Computed values

barium digermanide (space group P6/mmm, hexagonal), fixed BaSi2 cell | OFR2 | average DOS within approximately ±0.2 eV of the Fermi level 0.585 states/eV per atom | Fermi-surface average of vF 5.655 10⁵ m/s
Sc2FeRu3C2P2 (space group Cm) | vdW-DF2 | average DOS within approximately ±0.2 eV of the Fermi level 0.415 states/eV per atom
Ba2SrIrSe6 (space group Fm-3m) | r2SCAN+SOC (remark: doubtful: a missing or small moment may come from starting with too little spin, or none) | average DOS within approximately ±0.2 eV of the Fermi level 1.056 states/eV per atom
intermetallic WMoIrCu (space group Pmm2, orthorhombic) | vdW-DF2 | average DOS within approximately ±0.2 eV of the Fermi level 0.677 states/eV per atom | Fermi-surface average of vF 4.217 10⁵ m/s
In2Pb2S3Po2 (space group P-3m1, trigonal) | DFT (LDA) | average DOS within approximately ±0.2 eV of the Fermi level 0.217 states/eV per atom
Rb2N2F (space group C2/m, monoclinic), [001]–[010] shear strain: +3.6% | DFT (LDA) | average DOS within approximately ±0.2 eV of the Fermi level 0.436 states/eV per atom | E_strain 1.356 meV per atom | shearing stress 0.624 GPa
intermetallic Ir4HgIn3 (space group P4/mmm, tetragonal) | DFT (LDA) | average DOS within approximately ±0.2 eV of the Fermi level 0.292 states/eV per atom
Ti3Cr5 (space group Cmmm) | DFT-PBEsol | average DOS within approximately ±0.2 eV of the Fermi level 1.538 states/eV per atom
intermetallic RhIrAl (space group Fmmm, orthorhombic) | vdW-DF | average DOS within approximately ±0.2 eV of the Fermi level 0.571 states/eV per atom
intermetallic Mo6RhPd (space group Pm-3, cubic) | DFT-r2SCAN | average DOS within approximately ±0.2 eV of the Fermi level 1.153 states/eV per atom | shear modulus (VRH average) 84.96 GPa | Young's modulus (Voigt–Reuss–Hill average) 230.6 GPa | stiffness matrix element C11 490.6 GPa | stiffness matrix element C12 158.6 GPa | stiffness matrix element C44 52.36 GPa
intermetallic Mg5Zn (space group Amm2, orthorhombic) | rMS-RPBEl | average DOS within approximately ±0.2 eV of the Fermi level 0.334 states/eV per atom
MoSrPO2 (space group P4/mmm, tetragonal) | revTPSS | average DOS within approximately ±0.2 eV of the Fermi level 0.324 states/eV per atom